1. uncovered AlN(10-10) substrate, recoil ejection of Al from the surface, kick 25° from the outward normal at a random open azimuth to the Al atom, which has 3 Al-N bonds to the surface and lies 0.21 Å below the highest atom, 0.93 nm² cell at 0 K: r2SCAN molecular dynamics (remark: not checked against measurements) outward kinetic energy of the emitted aluminum atom far from the surface, estimated for a recoil of 15.51 eV 0.36 eV, outward kinetic energy of the emitted aluminum atom far from the surface, estimated for a recoil of 16.37 eV 1.04 eV, outward kinetic energy of the emitted aluminum atom far from the surface, estimated for a recoil of 18.45 eV 2.78 eV